Crystal & Case & Functional & Remark & Result \\
\hline
bare Mo(110) & C atom (bonded to 3 H and C) of intact adsorbed BuOH, coverage 0.89 per nm² & r2SCAN+rVV10 & - & shortest C-H bond distance 1.09 Å; longest C-H bond distance 1.10 Å; d_C-C 1.52 Å; z coordinate relative to the highest non-hydrogen atom of the slab without adsorbate 3.8 Å \\
gaseous tris(dimethylamido)(methyl)tin (SnMe(NMe2)3) & C atom (bonded to 3 H and N; one of 6 alike), molecule in vacuo & r2SCAN+rVV10 & - & shortest C-H bond distance 1.09 Å; longest C-H bond distance 1.10 Å; length of the C–N bond 1.45 Å \\
clean m-HfO$_{2}$($\bar{1}$11) & C atom (bonded to 3 H and N; one of 4 alike) of intact adsorbed Hf(NEtMe)4, coverage 0.76 × 10¹⁴ cm⁻² & r2SCAN+rVV10 & - & shortest C-H bond distance 1.09 Å; longest C-H bond distance 1.10 Å; length of the C–N bond 1.47 Å; z coordinate relative to the highest non-hydrogen atom of the slab without adsorbate 1.7 Å \\
clean AlN(10$\bar{1}$0) & C atom (in CH3; bonded to 3 H, and to Al of the surface) of reacted SiMe3(NMe2) (split into C4H12NSi (on Al and N) and CH3 (on Al)), coverage 1.08 × 10¹⁴ cm⁻² & r2SCAN+rVV10 & other products may be lower & shortest C-H bond distance 1.09 Å; longest C-H bond distance 1.10 Å; adsorbate–substrate bond distance d(C–Al) 1.99 Å; z coordinate relative to the highest non-hydrogen atom of the slab without adsorbate 2.0 Å \\
non-crystalline SiO$_{2}$ carrying 4.1 OH per nm² of surface & C atom (in C7H11HfN; bonded to 3 H and N; one of 2 alike) of the adsorbed product of the step O-H* + O-Hf(C5H5)(NMe2)2* → (O)2Hf(C5H5)(NMe2)* + HNMe2 (earlier: HfCp(NMe2)3 binds at O-H and loses NMe2 as HNMe2), coverage 0.69 × 10¹⁴ cm⁻² & r2SCAN+rVV10 & one small patch, and a learned potential made the glass; the surface is metastable, as it has a lower form; the product may have lower forms & shortest C-H bond distance 1.09 Å; longest C-H bond distance 1.10 Å; length of the C–N bond 1.46 Å; z coordinate relative to the highest non-hydrogen atom of the slab without adsorbate 2.2 Å \\
fluorine-passivated Si(100)-2×1 surface with a single F on every dimer atom & C atom (in C5H13AlO; bonded to 3 H and Al; one of 2 alike) of reacted AlMe2(OiPr) (turned into C5H13AlFO (with F from the slab, on Si)), coverage 0.85 × 10¹⁴ cm⁻² & r2SCAN+rVV10 & other products may be lower & shortest C-H bond distance 1.09 Å; longest C-H bond distance 1.10 Å; length of the C–Al bond 1.95 Å; z coordinate relative to the highest non-hydrogen atom of the slab without adsorbate 1.4 Å \\
bare amorphous InGaZnO$_{4}$ substrate & C atom (bonded to 2 H, C and Zn, and to Zn of the surface) of intact adsorbed ZnEt2, coverage 0.86 × 10¹⁴ cm⁻² & r2SCAN+rVV10 & one small patch, and a learned potential made the glass; at best metastable, as a reacted form is lower & shortest C-H bond distance 1.10 Å; longest C-H bond distance 1.11 Å; d_C-C 1.53 Å; length of the C–Zn bond 2.11 Å; adsorbate–substrate bond distance d(C–Zn) 2.14 Å; z coordinate relative to the highest non-hydrogen atom of the slab without adsorbate 0.6 Å \\
uncovered (0001) face of ruthenium & C atom (in C6H18N3Ti; bonded to 3 H and N; C-N 1.44 Å) of the adsorbed product of the step Ti(NMe2)4 → Ti(NMe2)3* + NMe2*, coverage 0.99 × 10¹⁴ cm⁻² & r2SCAN+rVV10 & the product may have lower forms & shortest C-H bond distance 1.09 Å; longest C-H bond distance 1.10 Å; z coordinate relative to the highest non-hydrogen atom of the slab without adsorbate 3.8 Å \\
β-Si3N4(0001) with 6.0 F and 6.0 NH per nm² & C atom (in C4H12HfO4; bonded to 3 H and O; C-O 1.45 Å) of reacted Hf(OMe)4 (turned into C4H12FHfO4 (with F from the slab, on Si)), coverage 0.67 per nm² & r2SCAN+rVV10 & other products may be lower & shortest C-H bond distance 1.08 Å; longest C-H bond distance 1.10 Å; z coordinate relative to the highest non-hydrogen atom of the slab without adsorbate 0.8 Å \\
gaseous triisopropylgallium (Ga(iPr)3) & C atom (bonded to 3 H and C; one of 6 alike), molecule in vacuo & r2SCAN+rVV10 & - & shortest C-H bond distance 1.09 Å; longest C-H bond distance 1.10 Å; d_C-C 1.53 Å \\
bare, unpassivated (001) surface of the C54 polymorph of TiSi$_{2}$ & C atom (in C4H10N; bonded to 3 H and C, and to Ti of the surface) of reacted Ta(NtBu)(NEt2)3 (split into C12H29N3Ta (on Si and Ti) and C4H10N (on Si and Ti)), coverage 0.64 × 10¹⁴ cm⁻² & r2SCAN+rVV10 & the thin slab distorts; the surface is metastable, as it has a lower form; other products may be lower & shortest C-H bond distance 1.09 Å; longest C-H bond distance 1.11 Å; d_C-C 1.54 Å; adsorbate–substrate bond distance d(C–Ti) 2.75 Å; z coordinate relative to the highest non-hydrogen atom of the slab without adsorbate 2.5 Å \\
clean InP(110) & C atom (in C2H6N; bonded to 3 H and N; one of 2 alike) of the adsorbed product of the step Hf(NMe2)4 → Hf(NMe2)3* + NMe2*, coverage 0.68 × 10¹⁴ cm⁻² & r2SCAN+rVV10 & the product may have lower forms & shortest C-H bond distance 1.09 Å; longest C-H bond distance 1.10 Å; length of the C–N bond 1.44 Å; z coordinate relative to the highest non-hydrogen atom of the slab without adsorbate 2.0 Å \\